According to LAK with a full core hole on r2SCAN geometries, an O atom (neighbours Ga at 1.80 Å (which has 4 O), Zn at 1.95 Å (4 O), In at 2.08 Å (3 O); 1.72 Å from the defect) at an O vacancy (charge 0; the missing O was bonded to 3 In and 1 Ga; nearest metals In at 2.2 Å, Ga at 2.2 Å, In at 2.4 Å, In at 2.8 Å and In at 3.0 Å) in low-density amorphous InGaZnO₄ (5.53 g/cm³) (remark: such values missed their lab check; a learned potential made the glass) has a shift of the onset of the O K-edge absorption (relative to the same atom without the defect) of 0.61 eV and a shift of the centroid of the O K-edge absorption (relative to the same atom without the defect) of 0.02 eV.